DFT results

* Mo$_{2}$TaNbSi$_{4}$ (#47): PBEsol calculated density 8.128 g/cm3, mean nearest-neighbour distance 2.544 Å, lattice constant a 3.361 Å, unit cell dimension b 4.566 Å, unit-cell edge length c 7.697 Å, Mo-site bond length averaged over the 12 nearest neighbours 2.791 Å